We ran PBEsol on AlB2-type NbB2 (space group P6/mmm) (+0.5% uniaxial strain along [0001]) and found that its ⟨ε_⊥⟩ is -0.126 %.
When WC-type tantalum(III) nitride (+2.25% uniaxial strain along [1-100]) is calculated with PBEsol, the ⟨ε_⊥⟩ is -0.446 %.
We ran r2SCAN on α-germanium(II) telluride (-3% uniaxial strain along [1-100]) and found that its ⟨ε_⊥⟩ is 1.192 %.
When delafossite copper(I) gallium oxide (space group R-3m, No. 166) (+3.6% uniaxial strain along [0001]) is calculated with PBEsol, the ⟨ε_⊥⟩ is -0.995 %.
We ran PBEsol on Al₃AsSb₂ (space group P3m1, No. 156) (-3% uniaxial strain along [0001]) and found that its ⟨ε_⊥⟩ is 0.729 %.
We ran PBEsol on In₂AlN₃ (space group P-3m1, No. 164) (+2.4% uniaxial strain along [0001]) and found that its ⟨ε_⊥⟩ is -0.423 %.
We ran r²SCAN+D3(BJ) on GeSSe (space group P3m1, No. 156) (-0.5% uniaxial strain along [0001]) and found that its ⟨ε_⊥⟩ is 0.038 %.
When wurtzite zinc monoxide (space group P6₃mc, No. 186) (+0.75% uniaxial strain along [0001]) is calculated with PBEsol, the ⟨ε_⊥⟩ is -0.256 %.
We ran PBEsol on otavite (cadmium(II) carbonate) (+1.5% uniaxial strain along [0001]) and found that its ⟨ε_⊥⟩ is -0.411 %.
We ran PBEsol on AlBPSb (space group P3m1, No. 156) (+2.4% uniaxial strain along [0001]) and found that its ⟨ε_⊥⟩ is -0.313 %.
When hexagonal zinc monosulfide (-1% uniaxial strain along [0001]) is calculated with PBEsol, the ⟨ε_⊥⟩ is 0.257 %.
When SnSiO₄ (space group I-4, No. 82) (-2.4% uniaxial strain along [001]) is calculated with r2SCAN, the ⟨ε_⊥⟩ is 0.914 %.
We ran PBEsol on tetragonal platinous sulfide (-0.5% uniaxial strain along [001]) and found that its ⟨ε_⊥⟩ is 0.252 %.
When LaAuGe (space group P63mc) (+1.6% uniaxial strain along [0001]) is calculated with r2SCAN, the ⟨ε_⊥⟩ is -0.425 %.
We ran PBEsol on CaZn₂P₂ (space group P-3m1, No. 164) (-2% uniaxial strain along [0001]) and found that its ⟨ε_⊥⟩ is 0.377 %.
We ran PBEsol on yttrium hypocarbide (space group R-3m, No. 166) (-1.5% uniaxial strain along [0001]) and found that its ⟨ε_⊥⟩ is 0.179 %.
We ran PBEsol on hexagonal InGaO₃ (+1.6% uniaxial strain along [0001]) and found that its ⟨ε_⊥⟩ is -0.467 %.
When rhombohedral potassium metaniobate (space group R3m, No. 160) (-0.5% uniaxial strain along [0001]) is calculated with PBEsol, the ⟨ε_⊥⟩ is 0.111 %.
When ScAlN₂ (space group P4/mmm, No. 123) (-1% uniaxial strain along [110]) is calculated with PBEsol, the ⟨ε_⊥⟩ is 0.242 %.
When alpha-trimagnesium diantimonide (+1% uniaxial strain along [11-20]) is calculated with r2SCAN, the ⟨ε_⊥⟩ is -0.311 %.
When stishovite (silicon(IV) oxide) (space group P4₂/mnm, No. 136) (-2% uniaxial strain along [110]) is calculated with PBEsol, the ⟨ε_⊥⟩ is 0.217 %.
We ran PBEsol on MgZnO2 (space group P3m1) (+4.5% uniaxial strain along [0001]) and found that its ⟨ε_⊥⟩ is -1.317 %.
We ran PBEsol on BaAlSiH (space group P3m1, No. 156) (-2.4% uniaxial strain along [0001]) and found that its ⟨ε_⊥⟩ is 0.412 %.
When B₂NP (space group P-4m2, No. 115) (+1.5% uniaxial strain along [001]) is calculated with r2SCAN, the ⟨ε_⊥⟩ is -0.282 %.
When B₂AsSb (space group R3m, No. 160) (+1.5% uniaxial strain along [0001]) is calculated with PBEsol, the ⟨ε_⊥⟩ is -0.181 %.
We ran r2SCAN on GeSi₃ (space group P3m1, No. 156) (-1.5% uniaxial strain along [0001]) and found that its ⟨ε_⊥⟩ is 0.204 %.
When TiSiC₂ (space group R3m, No. 160) (+2% uniaxial strain along [1-100]) is calculated with PBEsol, the ⟨ε_⊥⟩ is -0.461 %.
When Zn₂SeTe (space group P-4m2, No. 115) (+2% uniaxial strain along [001]) is calculated with PBEsol, the ⟨ε_⊥⟩ is -0.718 %.
We ran PBEsol on 6H-carborundum (space group P6₃mc, No. 186) (-0.8% uniaxial strain along [0001]) and found that its ⟨ε_⊥⟩ is 0.079 %.
We ran PBEsol on silver subfluoride (Ag2F) (space group P-3m1) (+2% uniaxial strain along [1-100]) and found that its ⟨ε_⊥⟩ is -0.637 %.
When Au5Sn (space group R32) (+0.8% uniaxial strain along [0001]) is calculated with PBEsol, the ⟨ε_⊥⟩ is -0.278 %.
We ran PBEsol on Al₂AsSb (space group P-4m2, No. 115) (+2.4% uniaxial strain along [001]) and found that its ⟨ε_⊥⟩ is -0.775 %.